DFT results

With PBEsol+D3(BJ), we obtain for Al4N3As [Pmm2] a density of states N(E) averaged over approximately EF ± 0.2 eV of 0.103 states/eV per atom.